{"compound": "(001)-oriented monoclinic LaTaO4 surface", "space_group": "P21/c", "system": "t_film = 11.4 Å", "method": "PBEsol", "electron affinity (EA) [eV]": 1.76}
{"compound": "roquesite (CuInS2)", "system": "(110) surface, t_film = 5.8 Å", "measured": "CuInS2 (chalcopyrite, I-42d): electron affinity 4.04 eV", "method": "LDA", "electron affinity (EA) [eV]": 4.40}
{"compound": "(100)-oriented tetragonal Ga2AlPAs2 surface", "space_group": "I-4m2", "system": "t_film = 4.0 Å", "method": "HSE06@PBE", "electron affinity (EA) [eV]": 3.42}
{"compound": "(100)-oriented orthorhombic In2GaAs3 surface", "space_group": "Imm2", "system": "t_film = 6.3 Å", "method": "PBE", "electron affinity (EA) [eV]": 4.53}
{"compound": "Hf3S5Te", "system": "sheet", "method": "HSE06", "electron affinity (EA) [eV]": 4.76}
{"compound": "(100)-oriented ferroelectric orthorhombic ZrO2 surface", "system": "t_film = 10.5 Å", "measured": "ZrO2 (phase not stated): electron affinity 2.5 eV", "method": "rSCAN", "remark": "doubtful: a label or description may not fit the structure that was computed", "electron affinity (EA) [eV]": 3.73}
{"compound": "AlN", "space_group": "F-43m", "system": "(110) surface, 13.8 Å film", "measured": "AlN (P63mc): electron affinity 1.9 eV", "method": "r²SCAN", "electron affinity (EA) [eV]": 2.49}
{"compound": "galena (PbS)", "space_group": "Fm-3m", "system": "(001) surface, t_film = 15.0 Å", "measured": "PbS (Fm-3m): electron affinity 4.6 eV (300 K)", "method": "AM05", "electron affinity (EA) [eV]": 3.51}
{"compound": "(010)-oriented beta-NaFeO2-type LiGaS2 surface", "system": "t_film = 3.9 Å", "method": "optB88-vdW", "electron affinity (EA) [eV]": 3.75}
{"compound": "Ga3AsN2", "space_group": "Cmc21", "system": "(110) surface, 10.3 Å film", "method": "WC", "electron affinity (EA) [eV]": 4.23}
{"compound": "BaSe2", "space_group": "C2/c", "system": "(010) surface, 4.8 Å film", "method": "HSE06@PBE", "electron affinity (EA) [eV]": 3.59}
{"compound": "BiSbTe3", "space_group": "P21/m", "system": "sheet, 2 layers", "method": "HSE06@PBE", "electron affinity (EA) [eV]": 4.16}
{"compound": "(0001)-oriented A-type Sc2O3 surface", "system": "t_film = 5.6 Å", "method": "PBE", "electron affinity (EA) [eV]": 3.08}
{"compound": "(11-20)-oriented rhombohedral GaInAsSb surface", "space_group": "R3m", "system": "t_film = 6.6 Å", "method": "PBE", "electron affinity (EA) [eV]": 4.56}
{"compound": "(100)-oriented tetragonal ZrHfO4 surface", "space_group": "I-4m2", "system": "t_film = 6.0 Å", "method": "PBE", "electron affinity (EA) [eV]": 2.81}
{"compound": "(010)-oriented orthorhombic TiSiO4 surface", "space_group": "Cmmm", "system": "t_film = 12.6 Å", "method": "vdW-DF-cx", "electron affinity (EA) [eV]": 6.60}
{"compound": "rhombohedral WS2", "system": "atomically thin sheet, thickness of 2 layers", "method": "PBE+D3(BJ)", "remark": "doubtful", "electron affinity (EA) [eV]": 3.84}
{"compound": "(001)-oriented γ-LiAlO2 surface", "system": "t_film = 4.7 Å", "method": "PBEsol", "electron affinity (EA) [eV]": 2.58}
{"compound": "InSb", "system": "(110) film, about 9 Å thick", "method": "PBE", "electron affinity (EA) [eV]": 3.87}
{"compound": "trigonal ScGe2SbS5", "space_group": "P3m1", "system": "atomically thin sheet, 1 ML", "method": "HSE06", "remark": "doubtful", "electron affinity (EA) [eV]": 5.41}
{"compound": "Ga5P2As2Sb", "space_group": "I-4m2", "system": "(100) surface, 4.0 Å film", "method": "PBEsol", "electron affinity (EA) [eV]": 3.88}
{"compound": "(001)-oriented B1 CaO surface", "system": "t_film = 14.3 Å", "measured": "CaO (Fm-3m): electron affinity 0.8 eV (approximate)", "method": "PBEsol", "electron affinity (EA) [eV]": 1.04}
{"compound": "(0001)-oriented α-quartz SiO2 surface", "space_group": "P3221", "system": "t_film = 7.3 Å", "measured": "SiO2 (amorphous): electron affinity 0.9 eV (300 K, approximate)", "method": "PBEsol+D3", "electron affinity (EA) [eV]": 4.87}
{"compound": "(100)-oriented tetragonal SrCaTi2O6 surface", "space_group": "I-42m", "system": "t_film = 10.8 Å", "method": "r²SCAN", "electron affinity (EA) [eV]": 3.50}
{"compound": "(110)-oriented tetragonal NaAgCl2 surface", "space_group": "P4/mmm", "system": "t_film = 8.3 Å", "method": "HSE06@PBE", "electron affinity (EA) [eV]": 3.17}
{"compound": "zinc-blende BP", "space_group": "F-43m", "system": "(110) surface, 9.6 Å film", "method": "PBE+D3(BJ)", "electron affinity (EA) [eV]": 5.08}
{"compound": "HfTiO4", "space_group": "C2/m", "system": "(001) surface, 13.0 Å film", "method": "optB88-vdW", "electron affinity (EA) [eV]": 5.38}
{"compound": "Sb2Se3", "system": "atomically thin sheet", "method": "PBEsol", "electron affinity (EA) [eV]": 4.41}
{"compound": "4H diamond (C)", "system": "(0001) surface, 16.5 Å film with H-terminated surfaces", "method": "HSEsol", "electron affinity (EA) [eV]": 0.80}
{"compound": "(010)-oriented orthorhombic OsSe2 surface", "space_group": "Pnnm", "system": "t_film = 14.9 Å", "method": "r²SCAN", "electron affinity (EA) [eV]": 5.04}
{"compound": "CsRbCl2", "space_group": "P4/mmm", "system": "(110) surface, 6.7 Å film", "method": "PBEsol", "electron affinity (EA) [eV]": 1.14}
{"compound": "trigonal InGaSe2", "space_group": "P3m1", "system": "atomically thin sheet, thickness of 2 layers", "method": "PBE+D3(BJ)", "electron affinity (EA) [eV]": 4.63}